First-principles data

HSE06 on r²SCAN geometries predicts that a Ga atom (bonded to 5 O; 3.99 Å from the defect) at an O vacancy (charge 0; the missing O was bonded to 3 Ga; nearest metals Ga at 1.4 Å, Ga at 1.5 Å, Ga at 2.3 Å, Ga at 2.7 Å and Ga at 3.4 Å) in amorphous In-Ga oxide (In:Ga = 1:5) (remark: such values missed their lab check; a learned potential made the glass; includes a lasting rearrangement of the glass) has a quadrupole coupling C_Q of ⁷¹Ga of -20.7 MHz.

harmonic transition-state theory on optB88-vdW//rev-vdW-DF2 predicts that the reaction CH2CH* → C2H2* + H* on Ru(10-11) (remark: the same calculation in rev-vdW-DF2 missed its lab check on barriers) has a log10 of the forward rate constant in s⁻¹ (200 °C) of 12.8, a log10 of the forward rate constant in s⁻¹ (300 °C) of 12.8, a log10 of the forward rate constant in s⁻¹ (400 °C) of 12.9 and a log10 of the backward rate constant in s⁻¹ (300 °C, per site at unit coverages) of 7.1.

DFT-r2SCAN gives interstitial N in InGaZnO4 in P2/m (Ga and Zn ordered in rows, charge +3, C1 symmetry, local vibrational mode: the 3rd highest of 3 found about its light atoms) (remark: its lab check passed, but had no case like this; further local modes may be missing) a harmonic wavenumber of 883 cm-1 and a harmonic wavenumber (¹⁵N in place of ¹⁴N at the defect's N) of 879 cm-1.

DFT-PBEsol gives the O interstitial at the (211) twin boundary of C11b-type MoSi2 (one solute atom per 0.85 nm²) (remark: not checked against measurements) a Rice-Wang change in the work of separation per solute atom (negative if embrittling) (solute left where the cleavage finds it) of -2.05 eV.